Simulation summary

WC run on BaCaHf2O6 [P4/mmm] (remark: doubtful: it includes the strain energy of another functional's geometry) finished: formation energy per atom = -3.51 eV/atom
optB88-vdW run on TaWS4 [P-6m2] finished: formation energy per atom = -1.19 eV/atom
PBE+D4 run on Al4TeSe2S [P3m1] finished: formation energy per atom = -0.62 eV/atom
optB86b-vdW run on WMoS4 [P-3m1] finished: formation energy per atom = -1.02 eV/atom
DFT-r2SCAN run on ZrSn4S8Se2 [P3m1] (remark: doubtful: it includes the strain energy of another functional's geometry) finished: formation energy per atom = -0.74 eV/atom
optB88-vdW run on Al3Ge2 [P4/mbm] (remark: doubtful: it includes the strain energy of another functional's geometry) finished: formation energy per atom = 0.19 eV/atom
rev-vdW-DF2 run on Zr3MoSe4Te4 [P3m1] finished: formation energy per atom = -0.81 eV/atom
DFT-PBE run on In2PAs [Cm] finished: formation energy per atom = -0.23 eV/atom
DFT-PBE run on CaCuSi [P-62m] finished: formation energy per atom = -0.26 eV/atom
PET-OMat-S (machine-learned potential) run on MoCo2 [Fd-3m] finished: formation energy per atom = 0.03 eV/atom
SevenNet-l3i5 (machine-learned potential) run on Zr3HfO8 [Amm2] finished: formation energy per atom = -3.35 eV/atom
DFT-r2SCAN run on Ga2NAs [Cm] finished: formation energy per atom = -0.25 eV/atom
DFT-PBE run on WReS2Te2 [P-6m2] (remark: doubtful: it includes the strain energy of another functional's geometry) finished: formation energy per atom = -0.08 eV/atom
DFT (LDA) run on GaInB2N4 [P4/mmm] (remark: doubtful: it includes the strain energy of another functional's geometry) finished: formation energy per atom = 0.63 eV/atom
DFT-PBE run on PdAuSn4Sb4 [C222] finished: formation energy per atom = -0.04 eV/atom
DFT-PBEsol run on Ag2In2SeTe3 [Amm2] finished: formation energy per atom = -0.20 eV/atom
DFT-PBEsol run on Sc3In2AlN6 [P3m1] finished: formation energy per atom = -1.17 eV/atom
PET-MAD-S 1.6 (machine-learned potential) run on Cu2AuCl3 [P-3m1] finished: formation energy per atom = -0.29 eV/atom
DFT-r2SCAN run on LaYO3 [P3m1] finished: formation energy per atom = -3.79 eV/atom
SevenNet-0 (machine-learned potential) run on Rb4SnPtBr12 [P-3m1] finished: formation energy per atom = -1.22 eV/atom
DFT-PBEsol run on Ta2NbWC4 [R3m] finished: formation energy per atom = -0.45 eV/atom
DFT-PBE run on BaSrTi2O6 [Imm2] finished: formation energy per atom = -3.12 eV/atom
SevenNet-0 (machine-learned potential) run on Sn2PbSi2 [R3m] finished: formation energy per atom = 0.28 eV/atom
DFT-PBE run on Ti3AuC [Pm-3m] finished: formation energy per atom = -0.66 eV/atom